Computed values

BaTcO3 (Pm-3m)
functional: DFT (r2SCAN)
bulk modulus B0: 179 GPa